Simulation summary

Task: estimate the HSE03 result for rhombohedral MnCoC2O6 [R-3].
Answer: net magnetic moment 0.20 μB/atom

Task: estimate the TPSS result for cubic TiNbCo4 [F-43m] (+1.2% biaxial strain parallel to (111)).
Answer: net magnetic moment 0.24 μB/atom

Q: What does revPBE give for tetragonal La3FeAl2O9 [P4/mmm] (pressure: 12 GPa) (remark: doubtful: the k-mesh, or the interpolation on it, may be too coarse)?
A: The net magnetic moment is 0.15 μB/atom.

Task: estimate the PBE+U result for Na2NiC2O6 [R-3].
Answer: net magnetic moment 0.00 μB/atom

Task: estimate the GGA-PBEsol result for hexagonal Mn3Fe3Cd2 [P-6m2].
Answer: net magnetic moment 1.00 μB/atom

Q: What does GGA-PBE give for Ba3Ru2O7 [I4/mmm]?
A: The net magnetic moment is 0.35 μB/atom.

Task: estimate the GGA-PBE result for tetragonal NiCoPd [I4mm].
Answer: net magnetic moment 0.94 μB/atom

Task: estimate the r2SCAN meta-GGA result for Rb2Mn6O7 [P42/mnm].
Answer: net magnetic moment 0.00 μB/atom

Task: estimate the GGA-PBE result for cubic RhFe [Pm-3m] (keeping the CoFe lattice).
Answer: net magnetic moment 1.60 μB/atom
Experiment gives unstrained RhFe (CsCl-type, Pm-3m) a saturation moment per atom of 1.85 μB (polycrystal, 52.0 at.% Rh; high-temperature ferromagnetic phase, extrapolated to 0 K, magnetization).

Task: estimate the GGA-PBE result for orthorhombic Fe4Co3Pd [Cmmm] (keeping the Fe4Co3Ni lattice).
Answer: net magnetic moment 2.08 μB/atom

Q: What does WC give for tetragonal MnFeNi6 [P4/mmm]?
A: The net magnetic moment is 1.19 μB/atom.

Task: estimate the GGA-PBE result for monoclinic Fe3CoPt4 [C2/m].
Answer: net magnetic moment 1.54 μB/atom

Task: estimate the GGA-PBE result for rhombohedral W3Mo3Co7 [R3m].
Answer: net magnetic moment 0.10 μB/atom

Q: What does mBJ give for monoclinic LiCrO2 (lithium chromite) [C2/m]?
A: The net magnetic moment is 0.00 μB/atom.

Task: estimate the r2SCAN meta-GGA result for hexagonal Ba2SrCo3O6 [P6322].
Answer: net magnetic moment 0.00 μB/atom

Task: estimate the PBE+U result for monoclinic TlZnVO4 [P21].
Answer: net magnetic moment 0.00 μB/atom